Calculations on the (100) surface of PdNiGeSi [Pmn21] (3.5 Å film) with r²SCAN (remark: doubtful: it includes the strain energy of another functional's geometry) yield a specific surface energy of 1.25 J m-2. Calculations on a neutral N self-interstitial in wurtzite gallium(III) nitride (supercell size: 36 atoms) with r²SCAN yield a net spin magnetization integrated over the cell of 1 μ_B and a maximum spin magnetic moment on a single atom of 0.438 μ_B. With PBE, we obtain for the tetragonal ClCsFRb (110) surface [P4mm, no. 99] (9.5 Å thick film) an EA of 1.16 eV. Calculations on orthorhombic ordered Al0.5In1.5SbBi [Fmm2, no. 42] with PBE+D3 (remark: doubtful: it includes the strain energy of another functional's geometry) yield an alloy formation enthalpy from the P4mm parent compounds In2SbBi and Al2SbBi of 17.73 meV/atom. Calculations on a sheet of InTeI [P21/c] (1 layer) with PBE+D3(BJ) yield an EA of 4.03 eV. Calculations on the (10-10) face of hexagonal dihafnium sulfide (Hf2S) [P63/mmc, no. 194] (5.9 Å thick film) with vdW-DF-cx yield an average DOS within approximately ±0.2 eV of the Fermi level of 1.192 states/eV per atom. Calculations on a two-dimensional (2D) nanosheet of hexagonal indium(II) telluride (InTe) [P-6m2, no. 187] (1 monolayer) with r2SCAN+D3(BJ) (remark: doubtful) yield an electron effective mass m* of 0.34 m0. Calculations on monoclinic ordered W0.75Mo0.25Se0.75S0.75Te0.5 [Pm, no. 6] with GW (G₀W₀@PBE) yield a calculated electronic band gap of 0.90 eV. Calculations on the trigonal ordered Hf0.5Ti0.5SiC2 (11-20) surface [P3m1, no. 156] (8.1 Å thick film) with PBE yield an EA of 3.06 eV. With vdW-DF, we obtain for the orthorhombic Si2Sn (100) surface [Imma, no. 74] (H-terminated 6.1 Å slab) an EA of 3.70 eV. With HSE06, we obtain for the rhombohedral Al2NP (11-20) surface [R3m, no. 160] (8.7 Å thick film) a calculated smallest direct gap of 1.771 eV. Calculations on P incorporated on the Te sublattice in hexagonal MoSeTe [P-6m2, no. 187] (site fraction 1/8) with PBE+D3(BJ) yield an energy of substitution of 0.37 eV.